First-principles data

Q: What does DFT (PBEsol) give for Ga₄NAs₂Sb in I4̄2m?
A: The bulk modulus K is 81 GPa.

Task: estimate the MACE-MPA-0 (machine-learned potential) result for SrHfO₃ in R3̄c.
Answer: V/N 14.0 Å³ per atom

Q: What does HISS give for RuAl₅ in P6̄2m?
A: The density of states within about 0.2 eV of the Fermi energy is 0.313 states/eV per atom.

Q: What does vdW-DF2 give for La2Ir3Ge in R-3m (remark: without LO-TO splitting)?
A: The ω_max(Γ) is 175 cm-1.

Task: estimate the r2SCAN meta-GGA result for Zr₂As in I4/mmm (uniaxial strain ε = -2% along [001]).
Answer: V/N 19.5 Å³ per atom

Task: estimate the DFT (PBEsol) result for Al5AsSb4 in R3m (-1.6% biaxial strain in the (0001) plane).
Answer: minimum optical phonon frequency ω_min at the Γ point (imaginary modes negative) 36.50 cm-1, lattice thermal conductivity at 300 K, averaged over x, y and z 24.70 W/mK, κ_lat ⊥ c at 300 K 26.15 W/mK and Tr(κL)/3 at 300 K with zero isotopic mass variance 25.06 W/mK

Task: estimate the HSE06 hybrid DFT result for MgMnCo₂ in P4/mmm (remark: doubtful: it relaxed to a cell whose proportions differ from the given one's by over 8%; without LO-TO splitting).
Answer: ω_max(Γ) 247 cm-1

Task: estimate the DFT-LDA result for VFe3 in Pm-3m.
Answer: minimum optical phonon frequency ω_min at the Γ point (imaginary modes negative) 204.1 cm-1